Calculated properties

Calculations on the gas-phase dissociative electron attachment e⁻ + GeEt3 → GeEt2 + C2H5⁻ with B2GP-PLYP-D3(BJ)//ωB97X-D3(BJ) (remark: not checked against measurements) yield a 0 K thermochemical threshold energy of 2.28 eV.

With rev-vdW-DF2//r2SCAN+rVV10, we obtain for the removal of one surface atom as ZrF4(g) on initially unmodified, bare monoclinic ZrO2(-111) in which 1.5 O per square nanometre have each given way to 2 F (1.33 nm² supercell) (remark: not checked against measurements; an upper bound) a ΔE_removal at the most favorable site found, with any ligands drawn from the surface of 6.83 eV.

With HSE06 (relaxed in HSE06), we obtain for interstitial F in loosely packed, low-density amorphous InGaZnO4 (5.24 g/cm³) (site of a threefold-coordinated fluoride anion at charge -1, F bound to Zn at 2.13 and 2.17 Å and In at 2.28 Å, EF at the bottom of the conduction band, ½F2 reference) (remark: a learned potential made the glass; not checked against measurements; one site in one model) a defect formation energy, q = -1 of -3.14 eV.

Calculations on a Si atom (bonded to 4 Si at 2.33 to 2.44 Å; 1.3 Å from the defect's centre; 1.5 Å into the Si from the interface) at an O vacancy (charge 0; 0.9 Å into the Si from the interface) in a stack of SiO2 on (001) silicon (model 2) with HSE06 hybrid DFT (remark: one small model of the interface) yield a ground-state intrinsic atomic orbital charge q_IAO of Si of -0.15 e.

Calculations on Sn segregant at the Al-terminated Cu(111)/α-Al2O3(0001) coincidence interface (most open Cu site, solute density 1/0.72 nm⁻², coincidence cell 13:4, twist 13.9°, ε(Al2O3) = -4.2%, -4.2%) with r2SCAN meta-GGA (remark: not checked against measurements; an idealized interface, with no sites tried inside the Al2O3; the cell's two interfaces act on each other across the thin layer) yield a segregation energy relative to a substitutional site in bulk Cu (negative = favorable segregation) of -0.73 eV.

Calculations on inward hopping of O at the Nb (110) facet (O areal density 1.6 nm⁻², from the energetically preferred site in the top 2.15 Å to that 2.15–4.3 Å below the surface) with RPBE + harmonic transition-state theory on rescaled rev-vdW-DF2 geometries and vibrations yield a common logarithm of the first-order rate constant (s⁻¹) at 200 °C of 4.4, a common logarithm of the first-order rate constant (s⁻¹) at 300 °C of 5.9 and a common logarithm of the first-order rate constant (s⁻¹) at 400 °C of 6.9.

Calculations on gaseous SiH2(OiPr) (name: dihydrido(isopropoxo)silicon) with binary-encounter-Bethe (BEB) theory on Hartree-Fock orbitals with an ωB97M-V threshold (remark: not checked against measurements) yield a total electron-impact ionization cross section at the peak of 13.0 Å² and an electron energy at which the ionization cross section peaks of 75 eV.

Calculations on a 6-atom Rh cluster on hydroxylated α-Al2O3(0001), with 15.3 bridging OH per nm² (lowest-energy structure found, unreacted with the surface) with GGA-PBEsol (remark: the same calculation in r2SCAN+rVV10 missed its lab check) yield a cluster binding energy per atom vs. separated adatoms on the surface (positive = bound) of 2.44 eV, a ΔE for detaching one adatom to infinite separation on the surface of 3.01 eV, an E_f/atom, referenced to the bulk metal of 2.69 eV, an average energy per atom needed to remove all atoms of the cluster from the surface to vacuum as free atoms of 3.98 eV, a fragmentation energy into adsorbed clusters of 4 and 2 atoms of 4.54 eV and a fragmentation energy into adsorbed clusters of 3 and 3 atoms of 4.63 eV.

Calculations on an isolated neutral Al–Nb atom pair (lowest state found, head-on (180° c.m. scattering), c.m. energies) with scalar-relativistic PBE0 (remark: not checked against measurements) yield a distance of closest approach at 1 eV of 1.923 Å, a distance of closest approach at 3 eV of 1.781 Å, a distance of closest approach at 10 eV of 1.544 Å, a distance of closest approach at 30 eV of 1.290 Å, a distance of closest approach at 100 eV of 1.010 Å and a distance of closest approach at 300 eV of 0.739 Å.

With LAK on r2SCAN geometries, we obtain for Si3Ge (P-4m2) doped with aluminum to 7.5×10²⁰ cm⁻³ (6.25% of the germanium sites) (ordered alloy, periodically repeated neutral dopants, lattice constants fixed at the undoped r2SCAN values, no SOC) (remark: not checked against measurements) a depth of the Fermi level below the VBM (pristine host, same hole density, compensating jellium) of 0.278 eV.

Calculations on polar orthorhombic (Pca21) Hf0.5Zr0.5O2 with Gd on 6.25% of the cation sites and compensating vacancies on 1.56% of the O sites ((111) film at -2% biaxial strain, one quasi-random Hf15Zr15Gd2O63 cell, single domain, axis 1 the long one and 3 along the polarization as counted from fluorite) with r2SCAN+rVV10 (remark: not checked against measurements) yield an elastic stiffness coefficient c44 (Voigt notation) of 88 GPa, an elastic stiffness coefficient c55 (Voigt notation) of 87 GPa and an elastic stiffness coefficient c66 (Voigt notation) of 124 GPa.

With r2SCAN+rVV10, we obtain for a top Zn atom (originally bonded to 4 F and 1 O) carrying 1 CH3COO (the surface has 1 F fewer) on fluorinated (10-10) facet of wurtzite-phase ZnO carrying 11.9 F per square nanometre (1.34 nm² supercell) (remark: the surface is metastable, as it has a lower form) a Bader charge of the Zn atom of 1.43 e, a Σq_Bader over the ligands of -0.65 e, an outward displacement Δz of the zinc atom of 0.07 Å, a shortest Zn–surface bond length of 1.94 Å and a remaining back-bond count of the Zn atom to the surface of 4.

Calculations on Ir on Si's site in 3C-SiC in F-43m (charge +1, no free-carrier scattering, 1e20 defects/cm³) with r2SCAN + T-matrix and Boltzmann transport (remark: this method missed its lab check on dopants that give free carriers; the defect's scattering is probably a little low) yield a phonon thermal conductivity at 300 K with defect-induced force-constant changes but no mass difference of 368 W/m-K.

With HSE06 hybrid DFT, we obtain for the point defect In_Zr in ordered Hf0.5Zr0.5O2 in #65 (remark: a lower state may be missing; a charge may not be stable; the host's gap may be too narrow; not checked against measurements) an acceptor level (0/-) above Ev of 0.39 eV and an acceptor level (0/-) below Ec of 4.93 eV.

With r2SCAN meta-GGA, we obtain for polar orthorhombic (Pca21) Hf0.5Zr0.5O2 with Sn on 6.25% of the cation sites (film orientation (111), 0% biaxial strain, Hf15Zr15Sn2O64 simulation cell, one quasi-random structure) (remark: not checked against measurements) a mean strain-clamped static permittivity, electronic plus ionic of 23.7, an εzz^S (static, z along the film normal) of 23.1, a mean high-frequency relative permittivity of 4.85, a static dielectric constant for E ∥ a (long axis), clamped cell of 20.0, a static relative permittivity εr along the b axis at constant strain of 25.4 and an ε33^S (static, polar axis c) of 25.6.

Calculations on Au3Cu in #221 with r2SCAN meta-GGA (remark: not checked against measurements) yield a fraction of the Fermi surface area on open sheets of 56 % and a Sh,closed/SFS (area ratio, closed hole pockets to total Fermi surface) of 44 %.

With r2SCAN meta-GGA, we obtain for Si on Al's site in a stack of amorphous Al2O3 between Ru(0001) electrodes (N = 10.5×10¹³ cm⁻², 2.4 Å from the electrode's outermost plane at interface 1, site with 3 O and 2 Ru bonds) (remark: one site in one model; only its sign was checked against measurements) an electron Schottky barrier shift (positive if the effective work function rises) of -0.27 eV.

With optB88-vdW//r2SCAN+rVV10, we obtain for the reaction [C2F3O2]* + HfCl4 → Cl* + [C2F3O2]HfCl3* at a full inhibitor layer of CF3COOH (bound by CF3COOH → C2O2F3* + ½ H2; 6.3 per nm²) on clean Ru(0001) (surface cell area 1.57 nm²) (remark: not checked against measurements) an energy of the adsorbed products relative to the separated reactants of -0.47 eV.

With ωB97X-D3(BJ), we obtain for gaseous AlCl2(dmp) (name: dichloro(3-dimethylaminopropyl)aluminium) an Al–Cl interatomic distance (central atom to ligand) of 2.135 Å, an Al–C interatomic distance (central atom to ligand) of 1.961 Å, an Al–N distance of 2.020 Å, a smallest C–Al–Cl valence angle of 115 degrees, a widest C–Al–Cl angle of 123 degrees and a C–Al–N angle of 92 degrees.

Calculations on gaseous CH2NMe2 (name: dimethylaminomethyl radical) with binary-encounter-Bethe (BEB) theory on Hartree-Fock orbitals with an ωB97M-V threshold (remark: not checked against measurements) yield a total ionisation cross section σ_ion for 8 eV electrons of 0.283 Å², a total ionisation cross section σ_ion for 10 eV electrons of 0.594 Å², a total ionisation cross section σ_ion for 12 eV electrons of 0.958 Å², a total ionisation cross section σ_ion for 15 eV electrons of 1.62 Å², a total ionisation cross section σ_ion for 20 eV electrons of 3.66 Å² and a total ionisation cross section σ_ion for 30 eV electrons of 6.96 Å².

With optB88-vdW//rev-vdW-DF2, we obtain for CH3CHCHC on the N/Ti-terminated (100) surface of TiN (remark: the same calculation in rev-vdW-DF2 missed its lab check) a formation energy relative to CH4(g) and H2(g) of 4.88 eV.

With ωB97M-V without VV10//ωB97X-D3(BJ), we obtain for gaseous RuI2(CO) (name: carbonyldiiodoruthenium) (remark: not checked against measurements) a static electronic polarizability (αxx + αyy + αzz)/3 of 20.1 Å3.

Calculations on a W atom (in F4W; bonded to 4 F, and to 2 N of the surface) of reacted WF6 (split into F4W (on Al and N) and 2 × F (on Al)) on pristine AlN (10-10) facet (surface coverage 1.08 nm⁻²) with r2SCAN on r2SCAN+rVV10 geometries (remark: other products may be lower) yield a ground-state Bader charge of W of 2.83 e.

Calculations on Al(OMe)3 adsorbed on bare Cu(111) (undissociated, 1.14 molecules/nm²) with r2SCAN+rVV10 yield a net QTAIM charge of the adsorbate of 0.02 e and a Δφ upon adsorption of -0.49 eV.